CCSD(T)//ωB97X-D3(BJ) gives the gas-phase dissociative electron attachment e⁻ + AlMe3(OMe2) → AlMe2(OMe2)⁻ (as loosely held pieces) + CH3 (remark: not checked against measurements) a minimum energy thermochemically required for the reaction at 0 K of 3.27 eV.
ωB97M-V/SMD//B3LYP-D4 predicts that the aqueous cleavage of the Si-N bond of Si(NHSiH3)3-NH2 (a cluster model of silicon nitride) by water (helped by H2PO4⁻) (3 further explicit waters, etchant at 1 mol/L, associative path) (remark: this method missed its lab check) has a Gibbs energy change ΔG for forming the prereaction complex from the separated reactants at 25 °C of 18.3 kJ/mol, a Gibbs free energy difference ΔG at 25 °C of transition state 1 (Si-O formation accompanied by H transfer) with respect to the sum of the isolated reactants of 47.0 kJ/mol, a ΔG(INT) vs. separated reactants (adduct, 25 °C) of 6.8 kJ/mol and a ΔG<sub>PC</sub> relative to isolated reactants (T = 25 °C) of -48.1 kJ/mol.
transition-state theory on optB88-vdW//r2SCAN+rVV10 gives the reaction [C6H4S]H* + RuO4 → [C6H4S]ORuO2(OH)* at a full inhibitor layer of benzenethiol (bound by PhSH + NH2* → C6H5S* + NH3; 3.4 per nm²), less one molecule per cell, on a-Si<sub>3</sub>N<sub>4</sub> with 4.3 NH<sub>2</sub>/nm² and 4.3 NH/nm² (1.16 nm² supercell, gas pressure 10 Pa) (remark: not checked against measurements; from a constrained structure, not a true saddle; its edge-sharing tetrahedra may be unusually reactive; one patch of a glass that a learned potential made; the slab has a lower form; the true top may be higher; with estimated vibrations) a base-10 logarithm of the per-site net rate in s⁻¹ at 150 °C, assuming no competing reactions of -3.6, a base-10 logarithm of the per-site net rate in s⁻¹ at 250 °C, assuming no competing reactions of -2.9 and a base-10 logarithm of the per-site net rate in s⁻¹ at 350 °C, assuming no competing reactions of -3.1.
r2SCAN on r2SCAN+rVV10 geometries gives an F atom (in CF; bonded to C) of reacted CF2 (split into CF (on Ir and O) and F (on Ir)) on Ir(111), with a quarter layer of O in fcc hollows (2×2) (coverage 0.98 per nm²) (remark: other products may be lower) an atoms-in-molecules (AIM) charge on F in the ground state of -0.65 e, a Bader charge on F in the core-hole state, including the charge of the hole of 0.03 e and an extra electrons in the adsorbate's Bader volumes with the core hole relative to the ground state (overestimate of charge transfer) of 0.66.
r2SCAN+rVV10 gives the tetragonal (P42/nmc) phase of ZrO<sub>2</sub> doped with La on 6.25% of cation sites, with 1.56% of the O sites vacant for charge compensation (film constrained in plane to the (001) net of the polar phase, biaxially strained by -3%, own lowest-energy orientation, alloy modeled by one Zr<sub>30</sub>La<sub>2</sub>O<sub>63</sub> SQS) (remark: not checked against measurements) a minimum pseudocubic lattice parameter of 4.934 angstrom, an intermediate pseudocubic lattice parameter of 5.141 angstrom and a longest pseudocubic lattice constant of 5.283 angstrom.
harmonic transition-state theory on r2SCAN+rVV10//rev-vdW-DF2 predicts that the surface reaction CH<sub>2</sub>CHCHC(ads) → CHCHCHC(ads) + H(ads) on C49-TiSi<sub>2</sub>(021) with Si termination (lattice parameters a < c < b) (remark: the same calculation in rev-vdW-DF2 missed its lab check on barriers) has a log10(k<sub>f</sub>/s⁻¹) at 200 °C of 3.9, a log10(k<sub>f</sub>/s⁻¹) at 300 °C of 5.5, a log10(k<sub>f</sub>/s⁻¹) at 400 °C of 6.7 and a 300 °C reverse rate constant per site at unit coverages, log10(k/s⁻¹) of 5.6.
transition-state theory on optB88-vdW//r2SCAN+rVV10 predicts that RuO4 adsorbed on a full inhibitor layer of butylamine (bound by BuNH2 → C4H10N* + ½ H2; 5.6 per nm²) on bare TiN(100) (1.78 nm² cell, gas at 10 Pa) (remark: not checked against measurements; with estimated vibrations) has a log10(θ) at adsorption-desorption equilibrium for the intact molecule, 250 °C, reactions ignored of 0.0.
rev-vdW-DF2//r2SCAN+rVV10 gives the reaction O-H* + Ru(EtCp)2 → O-Ru(EtCp)* + EtCpH (Ru(EtCp)2 = bis(ethylcyclopentadienyl)ruthenium) at a full inhibitor layer of (dimethylamino)dimethyl(3,3,3-trifluoropropyl)silane (bound by SiMe2(C2H4CF3)(NMe2) + H* → SiC5H10F3* + C2H7N; 0.7 per nm²) on methylated amorphous SiO<sub>2</sub> as a model for SiOCH, with 2.8 Si–CH<sub>3</sub> nm⁻² and 1.4 OH nm⁻² (surface cell area 1.45 nm²) (remark: not checked against measurements; includes a rearrangement of the surface; one patch of a glass that a learned potential made; the slab may have a lower form) an E(adsorbed products) − E(separated reactants) of 1.02 eV and a ΔE<sub>r</sub> for non-interacting reactants going to non-interacting products of 2.47 eV.
ωB97M-V//ωB97X-D3(BJ) gives gaseous MoOCl(OH)⁺ (cation of: chloro(hydroxo)oxomolybdenum) a multiplicity of the most stable spin state of 2.
LAK on r2SCAN geometries gives B-substituted Si<sub>3</sub>Ge (P-4m2, 0.694% of Si atoms replaced, dopant density 2.5×10²⁰ cm⁻³) (ordered alloy, periodic array of neutral dopants, site beside 4 Si, at the undoped r2SCAN lattice, site symmetry -42m, no spin-orbit coupling) (remark: not checked against measurements; another form is close in energy, and other methods may prefer it) a distance of E<sub>F</sub> below the VB edge of 0.144 eV and a conduction band edge energy measured from the Fermi level of 1.049 eV.
PBEsol on HSE06 geometries predicts that a N interstitial (N<sub>i</sub>) in 4H-SiC (4H polytype, charge +2, spin 1/2, about Cs symmetry, nucleus: Si with 4 C at 1.84 to 1.90 Å, 2.67 Å from the atom with the most spin) (remark: the isotropic part lacks core polarization) has a ²⁹Si isotropic hyperfine coupling constant of -42.6 MHz and a ²⁹Si anisotropic hyperfine parameter b (with A∥ = a + 2b) of -12.6 MHz.
transition-state theory on optB88-vdW//r2SCAN+rVV10 gives the reaction O-H* + APTES → O-Si(OEt)2(C3H8N)* + EtOH (APTES = (3-aminopropyl)triethoxysilane) on amorphous Al<sub>2</sub>O<sub>3</sub> with 7.2 OH per 100 Å² of surface (1.11 nm² supercell, gas pressure 10 Pa) (remark: r2SCAN+rVV10 missed its lab check on sticking probabilities; crowded by its periodic images; one patch of a glass that a learned potential made; the slab has a lower form) an Arrhenius E<sub>a</sub> of the reaction from the adsorbed state at 250 °C of 1.19 eV, a base-10 logarithm of the unimolecular rate constant from the adsorbed state in s⁻¹ at 250 °C of 0.5, a log10(k<sub>rev</sub>/s⁻¹) at 250 °C of -3.7 and a log10 of the reaction probability per impingement at T = 250 °C of 0.0.
rev-vdW-DF2 predicts that the elementary step CH<sub>2</sub>C(O)CHCCHC* + * → CCHCCHCO* + CH<sub>2</sub>* on Rh(111) (remark: this method missed its lab check) has a barrier height from the adsorbed reactant to the transition state of 1.11 eV.
HSE06 predicts that a Sn interstitial (Sn<sub>i</sub>) in sinoite (Si<sub>2</sub>N<sub>2</sub>O) (most stable configuration on the diffusion path) (remark: not checked against measurements) has a min eig(P<sub>ij</sub>), elastic dipole tensor, q = +2, E<sub>F</sub> − E<sub>VBM</sub> = 0 (positive for expansion) of 1.9 eV, an intermediate principal double-force moment of the defect (elastic dipole, positive = expansive), charge +2, Fermi level at the top of the valence band of 2.8 eV and a highest principal component of the elastic dipole tensor, P<sub>max</sub> (charge state +2, Fermi level at the valence band maximum, positive for expansion of the host) of 10.8 eV.
HSE06 + Boltzmann transport with a constant mean free path predicts that V2IrB2 (Pnnm) (r2SCAN structure, axes c < a < b) (remark: the same calculation in r2SCAN missed its lab check; so anisotropic that a polycrystal's value can lie far from the mean) has a n<sub>H</sub>(295 K) from the magnitude of the mean Hall coefficient of 7.49 ×10²² cm⁻³ and a ratio of Hall mobility to mean free path (in nm) at 295 K of 0.592 cm²/(V s).
RPBE//r2SCAN+rVV10 gives the reaction SiH2Cl2(g) → SiH2Cl* + Cl* (dissociative adsorption) at two bonded surface atoms (bare Ge and bare Ge) on otherwise hydrogen-terminated Si(110) surface (1.25 nm² supercell) (remark: r2SCAN+rVV10 missed its lab check on barriers) an E<sub>a</sub> from the adsorbed state of 0.54 eV, an apparent activation energy (TS relative to the separated reactants) of 0.76 eV, a reverse barrier height E<sub>b</sub>,rev of 1.35 eV and an overall barrier height, largest energy difference between any state and a later, higher one of 0.76 eV.